DFT results

Task: estimate the MACE-MPA-0+D3(BJ) (machine-learned potential) result for tetragonal GaHg$_{2}$NaS$_{4}$ (space group I$\bar{4}$2m) (ε$_{biax}$ = +2.25% in the (001) plane, all other strains zero).
Answer: energy relative to the unstrained cell 8.881 meV/atom and mean in-plane stress, positive in tension 2.461 GPa

Q: What does TPSS give for trigonal Sn$_{4}$ZrS$_{7}$Se$_{3}$ (space group P3m1)?
A: The calculated smallest direct gap is 1.250 eV.

Q: What does DFT (PBEsol) give for orthorhombic SnCuPd$_{2}$ (space group Pmma)?
A: The energy of formation is -0.4 eV per atom.

Task: estimate the PET-OMat-S (machine-learned potential) result for SmFeGe (space group P4/nmm).
Answer: volume 19 Å³ per atom

Task: estimate the r2SCAN meta-GGA result for Y2Re2CSi2 (space group C2/m) (at 9 GPa).
Answer: lattice constant a 10.71 Å, lattice constant b 3.925 Å, lattice constant c 6.787 Å, density 9.039 g/cm³, mean distance to the nearest neighbour 2.254 Å and shortest distance from Si to its first shell of neighbours 2.420 Å

Task: estimate the r2SCAN+D3(BJ) result for tetragonal BaSb$_{2}$Nb$_{2}$O$_{9}$ (space group I4/mmm) (remark: doubtful: two programs disagree under rev-vdW-DF2).
Answer: lattice constant c 23.79 Å

Q: What does EAM (force field) give for rhombohedral Pt$_{7}$Ag (space group R$\bar{3}$m) (external pressure of 7.5 GPa)?
A: The volume is 15 Å³ per atom.

Q: What does DFT (PBEsol) give for triclinic ordered MgHf$_{0.5}$Ti$_{0.5}$N$_{2}$ (space group P1)?
A: The volume is 10 Å³ per atom.

Q: What does DFT (PBEsol) give for Hf2ZrTiO8 (space group P-42m) (-1% biaxial strain in the (001) plane)?
A: The static permittivity is 31.

Q: What does DFT (PBEsol) give for tetragonal Al$_{2}$CuIr$_{2}$MnZr$_{2}$ (space group P$\bar{4}$m2)?
A: The density of states within about 0.2 eV of the Fermi level is 0.455 states/eV per atom.

Task: estimate the DFT (PBEsol) result for orthorhombic ZnRbCsH$_{4}$ (space group Cmcm).
Answer: calculated band gap 1.5 eV

Q: What does DFT (PBEsol) give for tetragonal HgCu$_{2}$Sc$_{3}$ (space group P4/mmm)?
A: The lowest optical phonon at the zone centre (negative if imaginary) is 71.45 cm⁻¹.